We ran Meep, on r2SCAN on KBa3Bi4O12 [Pmm2] and found that its ER of the wire-grid polarizer (WGP) at 365 nm is 4.8 dB and its TM transmittance of the wire-grid polarizer at 365 nm is 77 %. When orthorhombic Sr₂MgP₂ [Cmc2₁, No. 36] is calculated with HSEsol, the εs is 13.5. When tetragonal CsNaS [P4/nmm, No. 129] is calculated with r2SCAN+rVV10, the net magnetization is 0.00 Bohr magnetons per atom. When hexagonal Lu₂Se [P6₃/mmc, No. 194] is calculated with optB86b-vdW (remark: the magnetic order is undecided), the net magnetization is 0.31 Bohr magnetons per atom. When orthorhombic magnesium sulfite [Pnma, No. 62] is calculated with DFT (r2SCAN), the formation energy from the elements is -1.98 eV per atom. In the lab, MgSO3 (phase not stated) shows a formation enthalpy of -241 kcal/mol (298 K). When trigonal BaSr₂O₃ [P3̄m1, No. 164] is calculated with DD-r2SCANH with spin-orbit coupling, the calculated band gap is 5.28 eV. We ran phonons alone in r2SCAN, at 300 K on SmRh [Pm-3m] and found that its electron λ_mfp (300 K, r2SCAN) is 14.5 nm. When orthorhombic CuAsS₂ [Pnma, No. 62] is calculated with HSE06+D3, the calculated Eg^dir is 1.45 eV, the theoretical density is 4.66 g/cm3 and the energy relative to competing phases is 18 meV atom⁻¹. When ZrCuSiAs-type LaZnAsO is calculated with DFT (r2SCAN), the shear modulus is 42 GPa and the elastic modulus is 106 GPa. We ran Boltzmann equation in r2SCAN on tetragonal Sr₂Sc₂Sn₂O [I4/mmm, No. 139] and found that its wave-like tunneling fraction of the lattice thermal conductivity at 300 K from the Boltzmann transport equation with r2SCAN is 3.51 % and its r2SCAN BTE mode-averaged phonon linewidth normalized by frequency at 300 K is 3.14 %. When Y4Te3Se2S2 [C2/m] is calculated with DD-r2SCANH with spin-orbit coupling, the DD-r²SCANH Eg(min. direct) − Eg(fundamental) is 0.04 eV. We ran DFT (r2SCAN) on Ba3Hf2O7 [I4/mmm] and found that its highest principal lattice thermal conductivity (LTC) at 300 K from an r2SCAN phonon BTE calculation is 5.12 W/(m·K). We ran r2SCAN+U+rVV10 on monoclinic Ba₂TiOF₆ [Cc, No. 9] and found that its smallest vertical gap to the next band up among states near the conduction band edge is 0.00 eV, its smallest principal value of the conduction-band effective mass tensor is 1.35 m0, its splitting between the spin-up and spin-down conduction band minima is 0.00 eV, its energy separation to the next conduction band at the CBM is 0.03 eV, its closest approach in energy of the top valence band to the next lower band around the VBM is 0.00 eV and its smallest principal effective mass of holes is 0.97 m0. When cubic Tl₃NbS₄ [I4̄3m, No. 217] is calculated with DFT (r2SCAN), the theoretical density is 6.00 g/cm3, the energy relative to competing phases is -54 meV atom⁻¹ and the crystal binding energy relative to isolated atoms is 3.86 eV per atom. We ran HSEsol on tetragonal ordered Mg₀.₂Cd₀.₈Te [I4̄m2, No. 119] and found that its high-frequency dielectric constant ε∞ is 6.61, its lowest zone-centre optical mode frequency is 31 cm-1 and its highest zone-centre vibrational frequency including the LO shift is 284 cm-1. When monoclinic Ca₃CoNb₂O₉ (0 0 1) [P2₁/c, No. 14] is calculated with DFT (r2SCAN), the specific surface energy is 1.10 J m⁻².